DFT results

Compound  Symmetry  Theory  Electron band mass [mₑ]
Na2MnZr2Se6  C2/m  r2SCAN+rVV10  0.86